Computed values

Q: What does r²SCAN+rVV10 shifted to the HSE06 gap give for NbPCl₁₀ (space group P1̄)?
A: The refractive index at long wavelengths is 1.97, the electronic permittivity is 3.90, the refractive index at 589 nm is 2.07, the birefringence at long wavelengths is 0.020, the birefringence at 589 nm is 0.025 and the Abbe number is 13.